Simulation summary

KCmSiS₄ in P2₁ by HSE06 → calculated smallest direct gap 3.87 eV, calculated E_g (with SOC) 3.55 eV
V₄SiC₂As in P6̄m2 by r²SCAN → As 4s electron count per atom (filled states) 1.6, arsenic 4s band centre (filled states only, Fermi level at zero) -12.15 eV, As 4p electron count per atom (filled states) 3.6, arsenic 4p band centre (filled states only, Fermi level at zero) -4.54 eV
Ni₃Ir in Pmmn by r²SCAN → plasma energy 4.58 eV, rms Fermi velocity ⟨v_F²⟩^(1/2) 2.91 ×10⁵ m/s, ρλ 9.53 ×10⁻¹⁶ Ω m², smallest principal plasma frequency 4.15 eV, maximum Drude plasma frequency 4.87 eV, resistivity scaling figure of merit ρλ for the best axis 7.87 ×10⁻¹⁶ Ω m²
Ag₃TeI in R3 by r²SCAN+rVV10 → Ag 4d electron count per atom (filled states) 9.9, Ag 4d-band center vs. VBM (occupied states) -3.72 eV, Te 5s electron count per atom (filled states) 1.8, Te 5s-band center vs. VBM (occupied states) -11.10 eV, Te 5p electron count per atom (filled states) 4.7, Te 5p-band center vs. VBM (occupied states) -2.39 eV
LaPuNIBr₂ in C2/m by r²SCAN+rVV10 → La 5d electron count per atom (filled states) 1.4, La 5d-band center vs. VBM (occupied states) -3.26 eV, La 4f electron count per atom (filled states) 0.2, La 4f-band center vs. VBM (occupied states) -2.47 eV, Pu 6d electron count per atom (filled states) 1.5, Pu 6d-band center vs. VBM (occupied states) -3.57 eV
Pb(OH)Cl in C2/m by r²SCAN → r²SCAN energy gap without spin-orbit interaction 3.30 eV
Sn(SH)I in C2/m by r²SCAN+rVV10 → distance between the nearest hydrogen and sulfur atoms 1.35 Å, distance between the nearest tin and sulfur atoms 2.76 Å, distance between the nearest tin and iodine atoms 3.00 Å
Cs₅OBrCl₂ in Immm by r²SCAN+rVV10 → distance between the nearest cesium and oxygen atoms 2.77 Å, distance between the nearest cesium and chlorine atoms 3.38 Å, distance between the nearest cesium and bromine atoms 3.93 Å